Task: estimate the DFT (PBEsol) result for the band of the antisymmetric C-H stretch of CH3 bonded to C (2 modes per cell) at the reacting site before the step O-Ru(EtCp)* + N2H4 → O-Ru(NHNH2)* + EtCpH (earlier: Ru(EtCp)(dmpd) binds at O-H and loses dmpd as Hdmpd; dmpd = 2,4-dimethylpentadienyl) on hydroxylated α-cristobalite SiO2(101) (single silanols, 4.9 OH/nm²) (1.6 nm² cell) (remark: not checked against measurements; another conformer than in r2SCAN+rVV10; rough, from few k-points).
Answer: in-plane infrared intensity I_x + I_y per cell 17 km/mol